{"compound": "amorphous In-Ga-Zn oxide (In:Ga:Zn = 1:4:1)", "system": "In atom (bonded to 6 O; 3.24 Å from the defect) at interstitial H (charge -1; as H on metal; nearest metals Ga at 1.6 Å, Ga at 1.8 Å, Zn at 2.8 Å, Ga at 3.1 Å and In at 3.2 Å)", "method": "HSE06 on r2SCAN geometries", "remark": "such values missed their lab check, which had only other elements; a learned potential made the glass; usually not the lowest form at this charge", "¹¹⁵In C_Q [MHz]": 131}
{"compound": "bixbyite diindium trioxide", "system": "vacancy–zinc defect pair (V_In–Zn_In), 6-fold O-coordinated In site (mean distance 2.18 Å) and 6-fold O-coordinated In site (mean distance 2.19 Å), total magnetic moment 3 μB for q = +1 and 2 μB for q = 0", "method": "HISS", "remark": "the same atoms are lower as another defect; the spin is unsure; such values missed their lab check", "classical (Franck-Condon) emission energy for radiative electron capture at charge +1 [eV]": 1.00, "vertical optical ionization energy, electron to the conduction band, initial charge state 0 [eV]": 3.43}
{"compound": "Ge(111) whose top Ge atoms each carry one H, after 7.2 O per nm² have adsorbed", "system": "removal of one surface atom as GeO(g), 1.25 nm² surface cell", "method": "HSE06//r2SCAN+rVV10", "remark": "not checked against measurements; an upper bound", "removal energy of the most easily removed site found, with surface species providing any ligands [eV]": 3.97}
{"compound": "isolated Al atom adsorbed at the B-type ledge of Os(0001) (triangular microfacet geometry)", "method": "transition-state theory on RPBE with r2SCAN+rVV10's prefactor", "remark": "the same calculation in r2SCAN+rVV10 missed its lab check on barriers", "k_terrace per path for hopping (T = 25 °C) [s⁻¹]": 4.5e+08, "k_terrace per path for hopping (T = 100 °C) [s⁻¹]": 2.8e+09, "k_terrace per path for hopping (T = 250 °C) [s⁻¹]": 2.3e+10, "k_terrace per path for hopping (T = 400 °C) [s⁻¹]": 7.4e+10}
{"compound": "Ti substituting for Si at the coincidence interface of tetragonal MoSi2(110) with Ti-terminated TiN(111)", "system": "one solute atom per 0.71 nm², matched at 4:9 surface cells, rotated by 0.1°, TiN strained by 0.9% and 0.6%", "method": "DFT-r2SCAN", "remark": "this method missed its lab check; an idealized interface, with no sites tried inside the TiN; the conductor would break within itself first", "Rice-Wang embrittlement energy per solute atom, signed negative for embrittlers and positive for cohesion enhancers, solute ending up on the MoSi2 fracture surface [eV]": -0.86, "change in ideal work of separation per unit area on solute segregation, solute remaining on the MoSi2 surface [J/m^2]": -0.19}
{"compound": "α-cristobalite SiO2(101) with 4.9 single silanols per nm²", "system": "band of the umbrella of CH3 bonded to N (6 modes per cell) at the reacting site after the step Ge-O-H* + Hf(NMe2)4 → Ge-O-Hf(NMe2)3* + HNMe2 (earlier: GeCl4 binds at O-H and loses Cl as HCl, then H2O replaces the grafted group's Cl with OH, releasing HCl (three times)), 1.6 nm² cell", "method": "rev-vdW-DF2", "remark": "such values missed their lab check in r2SCAN+rVV10; the product may have lower forms", "harmonic freq. (intensity-weighted avg.) [1/cm]": 1408}
{"compound": "the reaction Co(EtCp)2* → Co(EtCp)* + (EtCp)* on Si-terminated CoSi2(111) precovered with 8.1 H per nm²", "system": "1.49 nm² cell", "method": "harmonic transition-state theory on optB88-vdW//rev-vdW-DF2", "remark": "the same calculation in rev-vdW-DF2 missed its lab check on clean surfaces' barriers; the layer has a lower arrangement that the search missed; any barrier to entering the layer is left out; the saddle is mainly another motion than the bond's breaking; may be too fast, as any rise to the separated fragments isn't counted", "log10(sr) at 300 °C, with sr the reactive sticking coefficient without blocking by the layer": -4.6}
{"compound": "cobalt metal (Co)", "space_group": "P63/mmc", "system": "pure shear stress on the (11-22) plane in the [-1-123] direction", "method": "DFT-PBEsol", "strain along the plane normal under 1.4% shear [%]": 0.0, "strain along the plane normal under 3.5% shear [%]": 0.3, "strain along the plane normal under 7% shear [%]": 0.9, "strain along the plane normal under 10.5% shear [%]": 1.9, "strain along the plane normal under 12.2% shear [%]": 2.6, "strain along the plane normal under 14% shear [%]": 3.3}
{"compound": "wurtzite GaN", "space_group": "P63mc", "system": "Mn on Ga's site next to P on N's site, charge +2, spin 1, about C3v symmetry, nucleus: Ga with 4 N at 1.94 to 1.98 Å, 4.82 Å from the atom with the most spin", "method": "DD-PBE0 on HSE06 geometries", "remark": "the isotropic part lacks core polarization", "gallium-69 contact hyperfine constant [MHz]": 1.05, "⁶⁹Ga anisotropic hyperfine parameter b (A∥ = a + 2b) [MHz]": 0.33}
{"compound": "2H-WSe2 (space group P63/mmc) with Cl replacing 2.08% of the Se atoms (6.7×10²⁰ cm⁻³)", "system": "ordered uncharged dopants in a bulk layered crystal, r2SCAN+rVV10-optimized lattice of the undoped material, spin-orbit effects ignored", "method": "TASK on r2SCAN+rVV10 geometries", "remark": "not checked against measurements", "no. of mobile electrons per dopant atom": 1}
{"compound": "12.5 cat.% Al-doped monoclinic (P21/c) ZrO2 with charge-compensating vacancies on 3.12% of the oxygen sites and the dopants filling consecutive cation planes perpendicular to the c axis of the polar phase", "system": "Zr28Al4O62 supercell, cell shape and volume relaxed to zero stress", "method": "r2SCAN+rVV10", "remark": "the monoclinic phase is strongly distorted", "mean static dielectric constant at fixed strain": 19.0, "lowest principal clamped static permittivity ε^S": 16.2, "intermediate principal value of the clamped static dielectric tensor": 18.8, "maximum principal static dielectric constant, strain-clamped": 22.0}
{"compound": "V(N(CH3)2)3(SiH3) + HN(CH3)2 product channel of the gas-phase V(N(CH3)2)4 + SiH4 reaction", "method": "transition-state theory with Eckart tunneling on PW6B95-D3(BJ)//ωB97X-D3(BJ)", "remark": "not checked against measurements", "log10 of the high-pressure-limit rate constant (cm³ molecule⁻¹ s⁻¹) at 100 °C": -31.0, "log10 of the high-pressure-limit rate constant (cm³ molecule⁻¹ s⁻¹) at 200 °C": -26.9, "log10 of the high-pressure-limit rate constant (cm³ molecule⁻¹ s⁻¹) at 300 °C": -24.2, "log10 of the high-pressure-limit rate constant (cm³ molecule⁻¹ s⁻¹) at 400 °C": -22.3}
{"compound": "wurtzite ZnO", "space_group": "P63mc", "system": "Cu on Zn's site next to N on O's site, charge +3, spin 1/2, about Cs symmetry, nucleus: O with 4 Zn at 1.91 to 2.10 Å, 4.01 Å from the atom with the most spin", "method": "DD-PBE0 on HSE06 geometries", "remark": "may be spin-contaminated", "¹⁷O isotropic hyperfine coupling constant [MHz]": 8.24, "¹⁷O dipolar hyperfine coupling T (A∥ = a_iso + 2T) [MHz]": 2.40, "¹⁷O NQCC [MHz]": -0.94, "atomic spin population (Voronoi partitioning) [electrons]": -0.013}
{"compound": "AlN(10-10) terminated by one F per top Al and one H per top N, with 3.2 N/nm² substituted by 3 F apiece", "system": "reaction N(surface) + 3 HF(g) → 3 F(surface) + NH3(g), 0.93 nm² surface cell", "method": "rev-vdW-DF2//r2SCAN+rVV10", "remark": "not checked against measurements; a rebuilt layer, which a real surface needn't reach", "mean reaction energy between zero coverage and this coverage [eV]": -2.84, "interval-averaged reaction energy (coverage from 2.2/nm² to the current coverage) [eV]": -3.16}
{"compound": "amorphous Ga-Zn oxide (Ga:Zn = 1:2)", "system": "O atom (neighbours Zn at 1.95 Å (which has 3 O), Zn at 1.99 Å (4 O), Ga at 2.06 Å (5 O), Zn at 2.11 Å (5 O); 2.63 Å from the defect) at an O vacancy (charge +2; the missing O was bonded to 4 Zn; nearest metals Zn at 2.2 Å, Zn at 2.6 Å, Zn at 2.8 Å, Ga at 3.1 Å and Zn at 3.3 Å)", "method": "LAK on r2SCAN geometries", "remark": "such values missed their lab check; a learned potential made the glass; includes a lasting rearrangement of the glass; the sign means little, as η is near 1", "¹⁷O quadrupole coupling constant (C_Q) [MHz]": 2.36, "quadrupolar asymmetry": 0.88}
{"compound": "Si(110), with one H on each top Si atom, then modified (added HF: 2.4 per nm²)", "system": "recoil ejection of H from the surface, kick along the outward normal to the H atom, which has 1 H-Si bond to the surface and lies 0.70 Å below the highest atom, 1.25 nm² cell at 0 K", "method": "RPBE on r2SCAN geometries", "remark": "the same calculation in r2SCAN missed its lab check on differences between elements' cohesive energies", "rigid dissociation energy for loss of neutral H (no atoms relaxed) [eV]": 3.50}
{"compound": "Si–C cleavage reaction of Si(CH2SiH3)F2-CH2SiH3 (a cluster modeling SiC or SiCO) with HF in water", "system": "3 additional explicit H₂O, etchant at 1 mol L⁻¹, associative reaction path", "method": "PBE0-D3(BJ)/SMD//B3LYP-D4", "remark": "this method missed its lab check", "free energy of the product complex with respect to the isolated reactants at 25 °C [kJ/mol]": -47.8}
{"compound": "Al-Re compound Al6Re", "space_group": "Cmcm, No. 63", "system": "chlorine displaced off-center from the aluminum lattice site, Al 8e site", "method": "DFT-r2SCAN", "remark": "not checked against measurements; a lower pair with a displaced host atom isn't counted", "ΔEf relative to the most stable Cl site (Al-rich limit set by E_f = 0 for a native defect) [eV]": 1.61, "ΔEf relative to the most stable Cl site (Re-rich limit set by E_f = 0 for a native defect) [eV]": 0.50, "formation energy above that of the most favorable Cl site, for chemical potentials at the middle of their allowed range [eV]": 0.72}
{"compound": "monoclinic hafnium(IV) oxide", "space_group": "P21/c", "system": "tantalum–nitrogen defect pair (Ta_Hf–N_O), charge +1, spin 1/2, on the O site with 3 Hf at a mean 2.08 Å, about C1 symmetry, nucleus: Ta with 6 O at 1.94 to 2.17 Å and 1 N at 2.02 Å, part of the defect, 2.02 Å from the atom with the most spin", "method": "DD-PBE0 on HSE06 geometries", "remark": "transition-metal guests' couplings missed their lab check; this charge is never the stable one; the PAW potential made test molecules' isotropic parts too large; the isotropic part lacks core polarization", "¹⁸¹Ta isotropic hyperfine constant a [MHz]": -72.1}
{"compound": "amorphous In-Ga-Zn-O (In:Ga:Zn = 2:3:1)", "system": "Ga atom (bonded to 5 O; to 4 O without the defect; 2.62 Å from the defect) at interstitial H (charge -1; as a hydroxyl; nearest metals In at 2.6 Å, Ga at 2.6 Å, In at 2.7 Å, Ga at 2.8 Å and In at 2.8 Å)", "method": "DFT-r2SCAN", "remark": "not checked against measurements; a learned potential made the glass; metals trap two of the electrons, and in HSE06 such forms are almost never as stable as charge +1; includes a lasting rearrangement of the glass; without the cell's charged background, about 0.2 eV higher per unit of positive charge; with the core hole its sign may differ", "initial-state ΔBE(Ga 1s) vs. the Ga mean in the defect-free film [eV]": -0.41, "initial-state contribution to the Ga 1s binding energy shift, referenced to the same atom with no defect present [eV]": -0.76}
{"compound": "OH-terminated m-ZrO2(-111) (4.5 bridging OH nm⁻²)", "system": "O atom (in C12H10Co2O6; bonded to C; one of 5 alike) of reacted dicobalt hexacarbonyl tert-butylacetylene (rearranged), adsorbate coverage of 0.75 per nm²", "method": "r2SCAN ΔSCF on r2SCAN+rVV10 geometries", "remark": "its lab check passed, but had no case like this; other products may be lower", "O 1s initial-state shift vs. the substrate line [eV]": 3.37}
{"compound": "c-[CH(O)CHCHCHCH]* + O* → c-[CCHCH(O)CHCH]* + OH* on Rh(100)", "method": "r2SCAN+rVV10//rev-vdW-DF2", "remark": "the same calculation in rev-vdW-DF2 missed its lab check", "Ea relative to separately adsorbed reactants [eV]": 1.54}
{"compound": "amorphous Ga2O3", "system": "Ga atom (with a share of the trapped electrons; neighbours O at 1.85, 1.87 and 1.90 Å; nearest metal Ga at 2.44 Å; 3.36 Å from the defect) at interstitial H (charge -1; as a hydroxyl; nearest metals Ga at 2.4 Å, Ga at 2.6 Å, Ga at 3.0 Å, Ga at 3.4 Å and Ga at 3.4 Å)", "method": "DFT-r2SCAN", "remark": "such values missed their lab check; a learned potential made the glass; metals trap two of the electrons; includes a lasting rearrangement of the glass", "C_Q (e²qQ/h) of ⁷¹Ga [MHz]": -22.7, "quadrupolar asymmetry": 0.67}
{"compound": "amorphous In-Ga-O with In:Ga = 1:5", "system": "In atom (neighbours O at 2.11, 2.14, 2.16 and 2.19 Å; H at 2.33 Å; nearest metal Ga at 2.85 Å; 2.17 Å from the defect) with the most spin in its sphere at an O vacancy with one H 2.8 Å away (charge 0; as H on metal; the missing O was bonded to 1 In and 2 Ga; the metals nearest to the vacant site are Ga at 2.1 Å, In at 2.2 Å, Ga at 2.6 Å, In at 2.8 Å and Ga at 3.2 Å)", "method": "LAK on r2SCAN geometries", "remark": "not checked against measurements; a learned potential made the glass; the isotropic part lacks core polarization; this form is never the stable one in HSE06", "¹¹⁵In Fermi contact hyperfine coupling [MHz]": 4615, "¹¹⁵In hyperfine interaction along the principal axis of weakest coupling [MHz]": 4531, "intermediate-magnitude principal value of the ¹¹⁵In hyperfine tensor [MHz]": 4537, "strongest principal hyperfine coupling to the indium-115 nucleus [MHz]": 4776}
{"compound": "pristine α-Al2O3(1-102)", "system": "ordered monolayer of the amine C12H27N (R-NH2 → RNH2*, R = dodecyl)", "method": "BEEF-vdW on rev-vdW-DF2 geometries", "remark": "this kind of calculation missed its lab check", "more stable of the coverages 2.74 and 4.11 by energy per molecule [molecules/nm²]": 2.74}
{"compound": "reaction Ru(C6H6)(chd)(g) + AlH3(N(CH3)3)(g) → RuAl(s) + C6H6(g) + 3/4 N(CH3)3(g) + 13/4 C2H4(g) + 1/4 HCN(g)", "system": "chd: 1,3-cyclohexadiene", "method": "rev-vdW-DF2", "remark": "this method missed its lab check, putting depositions too far uphill", "reaction energy from total electronic energies [eV]": -0.84, "reaction free energy ΔG(T = 200 °C, pi = 1 bar for each gas) [eV]": -3.38, "reaction free energy ΔG(T = 300 °C, pi = 1 bar for each gas) [eV]": -3.90, "reaction free energy ΔG(T = 400 °C, pi = 1 bar for each gas) [eV]": -4.42}
{"compound": "SiH2Cl2* → SiHCl2* + H* on TaSi2(10-12), Si-terminated, 3.9 N(CH3)2 nm⁻² precoverage", "system": "surface cell area 1.53 nm²", "method": "r2SCAN+rVV10//rev-vdW-DF2", "remark": "the same calculation in rev-vdW-DF2 missed its lab check on clean surfaces' barriers; the layer rearranges into a higher form than its reference, and a lower one may exist; the surface itself rearranges; getting through the layer probably has a higher barrier", "transition-state energy relative to the separately adsorbed products [eV]": 0.41}
{"compound": "the reaction MoCp2Cl2(g) + 5/4 HCOOH(g) → Mo(s) + 7/4 CpH(g) + 5/2 CO(g) + 2 HCl(g)", "method": "r2SCAN+rVV10//rev-vdW-DF2", "remark": "this method missed its lab check, putting depositions too far uphill", "reaction energy from total electronic energies [eV]": 4.53, "reaction free energy ΔG(T = 200 °C, pi = 1 bar for each gas) [eV]": 1.07, "reaction free energy ΔG(T = 300 °C, pi = 1 bar for each gas) [eV]": 0.44, "reaction free energy ΔG(T = 400 °C, pi = 1 bar for each gas) [eV]": -0.18}
{"compound": "4H-carborundum", "space_group": "P63mc", "system": "nitrogen–magnesium defect pair (N_C–Mg_Si), 4H polytype, charge +1, spin 1, on the hexagonal site of C and the quasi-cubic site of Si, about Cs symmetry, nucleus: C with 3 Si at 1.85 to 1.87 Å and 1 Mg at 2.13 Å, with the most spin, mean of 2 alike", "method": "r2SCAN on HSE06 geometries", "atomic spin population (Voronoi partitioning) [electrons]": 0.400}
{"compound": "intermediate of H2SO5-mediated oxidation of the Si–Ge bond of Si(GeH3)2(OH)–GeH3, a cluster model of SiGe, in water", "system": "3 further explicit waters, etchant at 1 mol/L, its parts already together, multistep oxidation; at this point: adduct", "method": "B3LYP-D4/C-PCM", "interatomic distance r(Si-Ge) for the bond to the departing group [Å]": 2.397}
{"compound": "orthorhombic Hf0.5Zr0.5O2(100)/amorphous SiO2 stack", "system": "O atom (bonded to 1 Si at 1.60 Å and 1 Hf at 2.03 Å with an angle of 100°; 4.4 Å from the defect's centre; 0.7 Å into the amorphous SiO2 from the interface) at an O vacancy (charge 0; 0.6 Å into the amorphous SiO2 from the interface) in a stack", "method": "PBEsol ΔSCF on HSE06 geometries", "remark": "atoms' shifts narrowly missed their lab check; one small model of the interface; the alloy is an ordered stand-in; includes a wider rearrangement of the stack", "O 1s BE shift vs. the same atom without the defect [eV]": 0.01, "initial-state contribution to the O 1s core-level shift relative to the same atom without the defect [eV]": 0.10, "final-state (screening) contribution to the O 1s binding energy shift relative to the same atom in the defect-free structure [eV]": -0.09}
{"compound": "gaseous Mo(vtms)(CO)5", "system": "name: pentacarbonyl(vinyltrimethylsilane)molybdenum", "method": "ωB97M-V without VV10//ωB97X-D3(BJ)", "remark": "not checked against measurements", "average static electronic dipole polarizability [Å³]": 31.2}